Simulation summary

| Formula | Symmetry | Method | Remark | Excess enthalpy over a mechanical mixture of I4/mmm AuCu4Zn4 and I4/mmm AuCu4Mg4 [meV/atom] |
|---|---|---|---|---|
| orthorhombic AuCu4Mg2Zn2 | Imm2 | r²SCAN+SOC | doubtful: it includes the strain energy of another functional's geometry | -13.68 |